First-principles data

## AuBa<sub>6</sub>Pt (P-31c)
r2SCAN results
inverse volume compressibility: 13.6 GPa

## CaAl4S7 (Pmn21)
r2SCAN results
inverse volume compressibility: 21.8 GPa

## BrI<sub>2</sub>Zr (Cmcm)
r2SCAN+rVV10 results
inverse volume compressibility: 12.8 GPa

## NiPb<sub>3</sub>Pr<sub>5</sub> (P6<sub>3</sub>/mcm)
r2SCAN results
inverse volume compressibility: 51.8 GPa

## CoMg<sub>2</sub>Sn<sub>2</sub> (P2<sub>1</sub>/m)
r2SCAN results
inverse volume compressibility: 57.0 GPa

## La3PtTe2 (I4/mmm)
r2SCAN+rVV10 results
inverse volume compressibility: 55.0 GPa

## CuMgSnS4 (Imma)
r2SCAN results
inverse volume compressibility: 73.5 GPa

## γ′-Fe<sub>3</sub>NPt
r2SCAN results
inverse volume compressibility: 219 GPa